DFT results

aqueous-phase silicon–oxygen bond scission by H3PO4 in silicon oxynitride modeled as the Si(OSiH3)2(NH2)-OSiH3 cluster, associative attack at 1 molar etchant, with 3 more water molecules included explicitly
functional: ωB97M-V/SMD//B3LYP-D4
remark: this method missed its lab check
electronic energy of the third intermediate relative to the separated reactants (adduct): -68.2 kJ/mol
electronic energy of the fourth intermediate relative to the separated reactants (adduct): -72.3 kJ/mol
electronic energy of the fourth transition state relative to the separated reactants (Si-O breaks): -47.8 kJ/mol
electronic energy of the product complex relative to the separated reactants: -86.1 kJ/mol

aqueous-phase H3O⁺-promoted hydrolysis of the Si–O linkage in a Si(NH2)2(OH)-OSiH3 cluster representing silicon oxynitride, associative attack at 1 molar etchant, with 3 more water molecules included explicitly
functional: ωB97M-V/SMD//B3LYP-D4
remark: this method missed its lab check
electronic energy of the third intermediate relative to the separated reactants (adduct): -155.2 kJ/mol
electronic energy of the fourth transition state relative to the separated reactants (Si-O forms): -120.1 kJ/mol
electronic energy of the fourth intermediate relative to the separated reactants (adduct): -136.1 kJ/mol
electronic energy of the fifth transition state relative to the separated reactants (3 H transfers): -100.6 kJ/mol
electronic energy of the fifth intermediate relative to the separated reactants (adduct): -113.8 kJ/mol
electronic energy of the sixth transition state relative to the separated reactants (Si-O breaks): -104.9 kJ/mol

aqueous hydrolysis of SiF3-OH at the Si–O linkage, microsolvated by 3 additional waters, in pure water, associative channel
functional: ωB97M-V/SMD//B3LYP-D4
remark: this method missed its lab check
electronic energy of the third intermediate relative to the separated reactants (adduct): -42.3 kJ/mol
electronic energy of the fourth transition state relative to the separated reactants (Si-O breaks): -30.4 kJ/mol
electronic energy of the product complex relative to the separated reactants: -47.8 kJ/mol

the aqueous cleavage of the Si-O bond of Si(NH2)(OH)2-OSiH3 (a cluster model of silicon oxynitride) by acid hydrolysis with H3O⁺, 3 further explicit waters, etchant at 1 mol/L, associative path
functional: ωB97M-V/SMD//B3LYP-D4
remark: this method missed its lab check
electronic energy of the third intermediate relative to the separated reactants (adduct): -69.1 kJ/mol
electronic energy of the fourth transition state relative to the separated reactants (Si-O breaks): -59.3 kJ/mol
electronic energy of the product complex relative to the separated reactants: -65.1 kJ/mol

cleavage of the Zr–O bond by H3PO4 in water for the Zr(OH)3-OZr(OH)3 cluster model of ZrO2, extra explicit waters: 3, etchant: 1 M, path: new group binds to the metal first
functional: ωB97M-V/SMD//B3LYP-D4
remark: this method missed its lab check; includes the metal's uptake of water; the metal may hold too few waters; forms with a further bridge, which can be much lower, were left out
electronic energy of the third intermediate relative to the separated reactants (with the bond whole and a new group other than water on the metal): -189.1 kJ/mol
electronic energy of the fourth intermediate relative to the separated reactants (with the bond whole and a new group other than water on the metal): -214.5 kJ/mol
electronic energy of the fifth transition state relative to the separated reactants (Zr-O breaks): -144.3 kJ/mol
electronic energy of the product complex relative to the separated reactants: -172.0 kJ/mol

the aqueous cleavage of the Si-Ge bond of SiH(GeH3)(OH)-GeH3 (a cluster model of SiGe) by HF2⁻, 3 further explicit waters, etchant at 1 mol/L, associative path
functional: ωB97M-V/SMD//B3LYP-D4
remark: this method missed its lab check
electronic energy of the third intermediate relative to the separated reactants (with the bond broken and a new group on the center): -37.0 kJ/mol
electronic energy of the fourth transition state relative to the separated reactants (H transfer): -27.9 kJ/mol
electronic energy of the product complex relative to the separated reactants: -149.8 kJ/mol

the aqueous cleavage of the Al-O bond of Al(OH)2(H2O)-OSi(OH)3 (a cluster model of a silicate of Al) by HF2⁻, 3 further explicit waters, etchant at 1 mol/L, a path on which the metal first binds the new group
functional: ωB97M-V/SMD//B3LYP-D4
remark: this method missed its lab check; includes the metal's uptake of water; the metal may hold too few waters; forms with a further bridge, which can be much lower, were left out
electronic energy of the third intermediate relative to the separated reactants (with the bond whole and a new group other than water on the metal): -134.6 kJ/mol
electronic energy of the fourth transition state relative to the separated reactants (Al-O breaks): -126.5 kJ/mol
electronic energy of the product complex relative to the separated reactants: -146.4 kJ/mol

the aqueous cleavage of the Si-N bond of Si(NH2)3-N(CH3)SiH3 (a cluster model of SiCN) by HF, 3 further explicit waters, etchant at 1 mol/L, associative path
functional: ωB97M-V/SMD//B3LYP-D4
remark: this method missed its lab check
electronic energy of the third intermediate relative to the separated reactants (adduct): -86.1 kJ/mol
electronic energy of the fourth transition state relative to the separated reactants (Si-N breaks): -76.1 kJ/mol
electronic energy of the product complex relative to the separated reactants: -149.8 kJ/mol